First-principles data

We ran r2SCAN+rVV10 on the reaction Al* + 3 F* + SiI4(g) → Al vacancy + AlF2I(g) + SiFI3(g) at a top Al atom (originally bonded to 2 O and 2 F) on amorphous Al2O3 with 7.2 F per nm² (1.11 nm² cell) (remark: this method missed its lab check on which materials etch; one patch of a glass that a learned potential made; the surface is metastable, as it has a lower form) and found that its overall reaction energy per removed atom is 3.07 eV. When the C interstitial in zincblende Si0.5Ge0.5 [F-43m, no. 216] (an ordered alloy, charge -1, spin 1/2, about Cs symmetry, nucleus: Si with 1 C at 1.78 Å and 3 Ge at 2.37 to 2.51 Å, 2.79 Å from the atom with the most spin) is calculated with PBEsol on HSE06 geometries (remark: the isotropic part lacks core polarization), the ²⁹Si isotropic hyperfine coupling constant is -45.5 MHz and the silicon-29 dipolar hyperfine coupling constant (A∥ − A_iso)/2 is -0.40 MHz. When N-site P in β-Si3N4 [P63/m, no. 176] (charge -1, spin 1/2, on the N site with 3 Si at a mean 1.74 Å, about C1 symmetry, nucleus: N with 3 Si at 1.70 to 1.75 Å, 1.75 Å from the atom with the most spin) is calculated with HSE06 (remark: this charge is never the stable one), the isotropic part of the nitrogen-14 hyperfine tensor is 79.4 MHz, the dipolar hyperfine coupling T of ¹⁴N (A∥ = A_iso + 2T) is 3.43 MHz, the site spin magnetisation (Voronoi-cell integration) is 0.095 electrons, the s contribution to the site's PAW-sphere spin magnetisation is 0.024 electrons and the net p-electron spin within the atom's projector augmented-wave sphere is 0.042 electrons. We ran HSE06 on the Pt–O complex (Pt_Si–O_i) in Si (charge +1, spin 1/2, about Cs symmetry, nucleus: Si with 1 Pt at 2.33 Å and 3 Si at 2.35 to 2.37 Å, 2.33 Å from the atom with the most spin) (remark: probably depends on the cell's size; the isotropic part lacks core polarization) and found that its smallest-magnitude principal value of the ²⁹Si hyperfine tensor is -6.07 MHz, its ²⁹Si principal hyperfine coupling constant (intermediate in magnitude) is -6.88 MHz and its silicon-29 hyperfine interaction along the principal axis of strongest coupling is -53.2 MHz. When CH3CO* → CH3C* + O* on Cu(111) is calculated with harmonic transition-state theory on r2SCAN+rVV10//rev-vdW-DF2 (remark: the same calculation in rev-vdW-DF2 missed its lab check on barriers), the log₁₀ of the forward rate constant kf (s⁻¹) at 200 °C is -4.4, the log₁₀ of the forward rate constant kf (s⁻¹) at 300 °C is -1.6, the log₁₀ of the forward rate constant kf (s⁻¹) at 400 °C is 0.4 and the log10(k_rev/s⁻¹) at 300 °C, per site at unit coverages is 5.0. When orthorhombic ScOs3B4 [Cmcm, no. 63] (structure optimized with r2SCAN, axes chosen so that b > c > a) is calculated with HSE06 + Boltzmann transport with a constant mean free path (remark: not checked against measurements), the three-axis average of the transverse orbital MR at a field-mean free path product of 100 T nm is 0.48 %, the three-axis average of the transverse orbital MR at a field-mean free path product of 1000 T nm is 23 %, the longitudinal orbital MR (three-axis average, field × mean free path = 100 T nm) is 0.17 % and the longitudinal orbital MR (three-axis average, field × mean free path = 1000 T nm) is 9.5 %. When the reaction [C4H9S]* + Ti(NMe2)4 → NMe2* + [C4H9S]Ti(NMe2)3 (Ti(NMe2)4 = tetrakis(dimethylamido)titanium) at a full inhibitor layer of butanethiol (bound by BuSH → C4H9S* + ½ H2; 5.7 per nm²), less one molecule per cell, on clean (0001) facet of Ru (surface cell area 1.57 nm²) is calculated with optB88-vdW//r2SCAN+rVV10 (remark: not checked against measurements; from a constrained structure, not a true saddle), the apparent activation energy relative to the separated reactants is 3.40 eV and the reaction barrier from the adsorbed state is 4.26 eV. We ran scalar-relativistic LDA on an isolated system of one neutral tin atom and one neutral hafnium atom (collision: head-on, energy: CM frame, electronic state: lowest found) (remark: not checked against measurements; lacks spin-orbit coupling, which matters here) and found that its classical turning point at 1 eV is 1.980 Å, its classical turning point at 3 eV is 1.901 Å, its classical turning point at 10 eV is 1.733 Å, its classical turning point at 30 eV is 1.511 Å and its classical turning point at 100 eV is 1.231 Å.